Simulation summary

r²SCAN gives an isolated sheet of GeBi2Te4 (uniaxial Δa/a0 = +2% at fixed transverse dimensions, with a the shortest lattice vector) (remark: doubtful) an EA of 4.4 eV.
PW91 predicts that an isolated sheet of AlCl3 has an EA of 2.5 eV.
HSE06@PBE gives an isolated sheet of As2S3 an EA of 4.3 eV.
SCAN predicts that an isolated sheet of Hf2SSe3 has an EA of 5.0 eV.
HSE predicts that an isolated sheet of VOBr (remark: doubtful: this k-mesh is coarse for a metal) has an EA of 4.5 eV.
GGA-PBEsol predicts that an isolated sheet of InSbSTe2 (remark: doubtful) has an EA of 4.4 eV.
rSCAN gives a sheet of BiSbSeTe2 (remark: doubtful) an EA of 4.5 eV.
GGA-PBE predicts that an isolated sheet of Sc2Te3 (+1% uniaxial strain along the shortest lattice vector) has an EA of 4.7 eV.
PW91 gives an isolated sheet of In2GaBi3S9 (remark: doubtful) an EA of 5.0 eV.
HSE predicts that a sheet of InSbSeTe2 (on the lattice of BiSbSeTe2) (remark: doubtful) has an EA of 4.8 eV.
GGA-PBE gives an isolated sheet of HfSn2S5Se (biaxial in-plane strain ε = +1.2%) an EA of 5.6 eV.
DFT-LDA gives an isolated sheet of WTeSe (remark: doubtful) an EA of 3.4 eV.
r²SCAN predicts that an isolated sheet of MoSe2 has an EA of 4.1 eV.
HSE06@PBE predicts that a sheet of WMoO6 (remark: doubtful) has an EA of 6.4 eV.
r²SCAN gives an isolated sheet of In2TeSe (remark: doubtful) an EA of 4.1 eV.
PBE+D3(BJ) predicts that a sheet of Bi2Te2Se (remark: doubtful) has an EA of 4.9 eV.
r²SCAN+D3(BJ) gives an isolated sheet of Bi2Se3 an EA of 4.3 eV.
DFT-LDA predicts that an isolated sheet of CdI2 has an EA of 4.0 eV.
RPBE predicts that an isolated sheet of MgPbO2 (biaxial in-plane strain ε = -1.5%) (remark: doubtful) has an EA of 1.5 eV.
SCAN gives an isolated sheet of HfZrSe4 an EA of 5.1 eV.
r²SCAN+SOC predicts that an isolated sheet of WSSe has an EA of 3.9 eV.
r²SCAN gives an isolated sheet of Sb2Se2Te (biaxial in-plane strain ε = +1.5%) (remark: doubtful) an EA of 4.9 eV.
GGA-PBE predicts that an isolated sheet of HfSnS4 has an EA of 6.2 eV.
rSCAN gives an isolated sheet of Cd2PI an EA of 3.6 eV.